Sc_Hf–Nb_Hf in m-hafnia was studied in DFT-r2SCAN, where its complex binding energy ((Nb_Hf–Sc_Hf)⁰ formed from Nb_Hf⁺¹ + Sc_Hf⁻¹, energy cost of separating the pair) equals 0.29 eV, its complex binding energy ((Nb_Hf–Sc_Hf)⁻¹ formed from Nb_Hf⁰ + Sc_Hf⁻¹, energy cost of separating the pair) equals 0.05 eV and its complex binding energy ((Nb_Hf–Sc_Hf)⁻² formed from Nb_Hf⁻¹ + Sc_Hf⁻¹, energy cost of separating the pair) equals -0.16 eV.
V_O–Ge_Zr in monoclinic zirconium dioxide in P2₁/c, No. 14 was studied in PBE0, where its complex binding energy ((Ge_Zr–V_O)⁺² formed from Ge_Zr⁰ + V_O⁺², energy cost of separating the pair) equals 0.82 eV, its complex binding energy ((Ge_Zr–V_O)⁰ formed from Ge_Zr⁻² + V_O⁺², energy cost of separating the pair) equals 2.13 eV, its complex binding energy ((Ge_Zr–V_O)⁻¹ formed from Ge_Zr⁻² + V_O⁺¹, energy cost of separating the pair) equals 1.61 eV and its complex binding energy ((Ge_Zr–V_O)⁻² formed from Ge_Zr⁻² + V_O⁰, energy cost of separating the pair) equals 1.05 eV.
Within DFT-HSE06, N_O–Al_Si in alpha-quartz silica in P3₂21, No. 154 (remark: the host may rearrange around Al_Si–N_O(+2)) is found to have a complex binding energy (E_F at the VBM, energy cost of separating the pair) of 2.26 eV.
S_C–B_Si in 4H-silicon carbide was studied in DFT-HSE06, where its complex binding energy (E_F at the VBM, energy cost of separating the pair) equals 1.91 eV, its complex binding energy (E_F at midgap, energy cost of separating the pair) equals 2.20 eV, its complex binding energy (E_F at the CBM, energy cost of separating the pair) equals 1.35 eV and its complex binding energy (neutral pair from neutral constituents, energy cost of separating the pair) equals 4.19 eV.
A vacancy of Al next to interstitial H in α-Al2O3 in R-3c was studied in DFT-HSE06 (remark: v_Al can rearrange into a lower defect), where its complex binding energy (E_F at midgap, energy cost of separating the pair) equals 2.72 eV and its complex binding energy (neutral pair from neutral constituents, energy cost of separating the pair) equals 6.85 eV.
Within DFT-HSE06, Gaᵢ–In_Ga in wurtzite gallium nitride in P6₃mc, No. 186 is found to have a complex binding energy (E_F at the VBM, energy cost of separating the pair) of 0.18 eV, a complex binding energy (E_F at midgap, energy cost of separating the pair) of 0.18 eV and a complex binding energy (neutral pair from neutral constituents, energy cost of separating the pair) of 0.16 eV.
Within PBE0, Hᵢ–V_Hf in HZO (HfZrO₄) in Pc, No. 7 (alloy in an ordered configuration) (remark: the host may rearrange around v_Hf–H_i(+1); v_Hf(0) can rearrange into a lower defect; the host may rearrange around v_Hf(0); v_Hf can rearrange into a lower defect) is found to have a complex binding energy ((V_Hf–Hᵢ)⁺¹ formed from V_Hf⁰ + Hᵢ⁺¹, energy cost of separating the pair) of 1.29 eV.